Calculated properties

1. Mg2Ir3Ge (R-3m): GGA-PBEsol calculated band gap 0.0 eV
2. BaZr(AsO₄)₂ (C2/m, #12): HSE calculated band gap 5.7 eV
3. HgICl (I2₁2₁2₁, #24): HSE06+D3 calculated band gap 2.7 eV
4. BaCuSbSe₃ (Cmcm, #63): HSE calculated band gap 1.1 eV